First-principles data

According to DFT-r2SCAN, B32 InNa has a phonon energy below which half of the resistivity at 77 K lies of 9.2 meV.